Simulation summary

zirconium disilicide (Cmcm), O atoms randomly occupying interstitial sites, concentration of 5.9 per 100 host sites by r2SCAN on PBEsol geometries => approx. Zr share of PDOS(EF) 67 %, approx. Si share of PDOS(EF) 30 %, approx. O share of PDOS(EF) 3 %